Simulation summary

InCd2AsS2 (010) surface (Imm2, No. 44) | DFT (r2SCAN) | E_vac − E_VBM 5.43 eV
Sn2CaN2 (0001) surface (R-3m, No. 166) | r²SCAN+rVV10 | E_vac − E_VBM 5.74 eV